Formula; System; Functional; Remark; Average bond length for the stretching mode [Å]; k∥ (Cartesian, interatomic, along the bond) [eV/Å²]
hydroxylated (101) face of α-cristobalite SiO2 with 4.9 OH nm⁻² present as single silanols; band of the O-H stretch of OH bonded to Ru and Si (one mode per cell) at the reacting site after the step O-Ru(C5H5)* + HCOOH → O-Ru(O2CH)* + CpH (earlier: RuCp2 binds at O-H and loses Cp as CpH), 1.6 nm² cell; r2SCAN+rVV10; the product may have lower forms; 0.964; 48.5